Simulation summary

When Sn3TeSSe4 (Cm) is calculated with GGA-PBEsol, the formation energy is -0.31 eV per atom.